compound	space group	case	theory	result
Ru₄YP₂	P4₂/mnm	(001) slab, 9.4 Å slab	LDA	work function φ 4.54 eV
Ni₈YLa₃	Cm	neutral La vacancy (next to 1 La, 12 Ni and 3 Y), cell size N_atoms = 36	r2SCAN	average DOS within approximately ±0.4 eV of the Fermi level 0.678 states/eV per atom